First-principles data

r²SCAN+rVV10 gives AuPt$_2$Fe (No. 166) a net magnetic moment of 0.9 μB per atom.